Computed values

Formula	Case	Method	Remark	Result
charge-compensated Y-doped tetragonal Hf₀.₅Zr₀.₅O₂ (P42/nmc) with Y on 6.25% of cation sites and vacancies on 1.56% of O sites	εxx = εyy = +3% referred to the polar phase's (111) plane, this phase's own lowest-energy orientation, one SQS realization, Hf₁₅Zr₁₅Y₂O₆₃	r2SCAN+rVV10	the tetragonal cell is distorted, and is tetragonal only on average	mean Bader charge of Y 2.27 e; mean Bader charge of Hf 2.73 e; mean Bader charge of Zr 2.69 e; mean Bader charge of O -1.36 e
ZrO₂:Y (6.25 cat%) in the monoclinic P21/c phase with compensating V_O on 1.56% of sites	εxx = εyy = +2% referred to the polar phase's (001) plane, this phase's own lowest-energy orientation, one SQS realization, Zr₃₀Y₂O₆₃	r2SCAN+rVV10	-	mean Bader charge of Y 2.24 e; mean Bader charge of Zr 2.68 e; mean Bader charge of O -1.35 e